Simulation summary

[DFT (r2SCAN)] Rh at the Σ13 (431)[-111] STGB in bcc Mo, solute on the Mo site 3.5 Å away from the interface plane, boundary area of 1.01 nm² per solute atom (remark: this method missed its lab check): E_seg relative to a substitutional site in bulk Mo (negative if bound) = -0.19 eV